Computed values

With r2SCAN meta-GGA, we obtain for the Cl_Ni substitution at the CSL Σ5 (210)[001] symmetric tilt boundary in CaF2-structured NiSi2 (substituting for Ni 0.6 Å from the boundary plane, one solute atom per 1.30 nm²) (remark: not checked against measurements; the solute relaxes over 1 Å off that site) a segregation energy from a substitutional site in bulk NiSi2 (negative if bound) of -2.46 eV.